compound  symmetry  theory  result
triclinic MgMo3S4  P-1  the study of doping limits (r²SCAN+rVV10, against HSE06's band edges)  n-type dopability limit below the conduction-band minimum (CBM) 1.16 eV; p-type pinning energy relative to the VBM 0.03 eV; lower of the n-type and p-type doping limits 0.03 eV
Cd2Sn2SbP3  C2  the study of doping limits (r²SCAN+rVV10, against HSE06's band edges)  n-type dopability limit below the conduction-band minimum (CBM) -0.31 eV; p-type pinning energy relative to the VBM 0.07 eV
tetragonal CuGa2AsS2  I-4m2  the study of doping limits (r²SCAN, against HSE06's band edges)  n-type dopability limit below the conduction-band minimum (CBM) -0.15 eV; p-type pinning energy relative to the VBM 0.07 eV; lower of the n-type and p-type doping limits -0.15 eV
3R-LaCuO2  -  the study of doping limits (r²SCAN, against HSE06's band edges)  n-type dopability limit below the conduction-band minimum (CBM) 1.26 eV; p-type pinning energy relative to the VBM 0.48 eV
monoclinic Tl3LaO6  P2_1/m  the study of doping limits (r²SCAN, against HSE06's band edges)  n-type dopability limit below the conduction-band minimum (CBM) -1.23 eV; p-type pinning energy relative to the VBM 1.55 eV
monoclinic MoTe2O7  P2_1/c  the study of doping limits (r²SCAN, against HSE06's band edges)  n-type dopability limit below the conduction-band minimum (CBM) 0.51 eV
spinel magnesium scandium sulfide  -  the study of doping limits (r²SCAN+rVV10, against HSE06's band edges)  n-type dopability limit below the conduction-band minimum (CBM) -0.15 eV; p-type pinning energy relative to the VBM 0.41 eV
CsBi2Br7  P-1  the study of doping limits (r²SCAN+rVV10, against HSE06's band edges)  n-type dopability limit below the conduction-band minimum (CBM) 0.90 eV